Simulation summary

a-SiO2 with 4.1 Si-CH3 groups/nm², etch step (*O)2Si(CH3)2 + HF(g) + HF(g) → (*O)SiF(CH3)2 + *OH + HF(g) (HF breaking the Si-O back bond, with a second HF as the proton's relay), at the Si that starts bonded to O at 1.64, O at 1.65, C at 1.84 and C at 1.85 Å, whose 1.65 Å bond breaks, 1.45 nm² cell | r²SCAN+rVV10 (remark: not checked against measurements; may include the release of crowding strain; one patch of a glass that a learned potential made; one site of one small amorphous model) | reaction energy from separated reactants to separated products -0.71 eV | energy of reaction from infinitely separated reactants to surface-bound products prior to desorption -0.95 eV
the reaction CNH* → NH* + C* on Mo(111) | RPBE//rev-vdW-DF2 (remark: not checked against measurements) | reaction energy relative to isolated adsorbed species, without coadsorbate interactions -0.36 eV
elementary step CHCH2OH* + O* → CCH2OH* + OH* on Ru(0001) | RPBE//rev-vdW-DF2 (remark: not checked against measurements) | reaction energy relative to isolated adsorbed species, without coadsorbate interactions 0.19 eV
reaction Me-amd* + O* → CH3NC(CH3)NCH2* + OH* on Ir(111), Me-amd: N,N'-dimethylacetamidinate | r²SCAN+rVV10//rev-vdW-DF2 (remark: not checked against measurements) | reaction energy relative to isolated adsorbed species, without coadsorbate interactions -0.15 eV
a-HfO2 with an OH site density of 6.7 sites/nm², reaction O-H* + HfCp(NMe2)3 → O-Hf(C5H5)(NMe2)2* + HNMe2 (HfCp(NMe2)3 = (cyclopentadienyl)tris(dimethylamido)hafnium) at a full inhibitor layer of acetic acid (bound by AcOH + OH* → C2H3O2* + H2O; 6.7 per nm²), less one molecule per cell,, 1.19 nm² cell | r²SCAN+rVV10 (remark: not checked against measurements; a surface atom is drawn up, over an unknown barrier; one patch of a glass that a learned potential made; other bonds change too; the separated products may be too high) | reaction energy from the separated reactants to the separated products -0.15 eV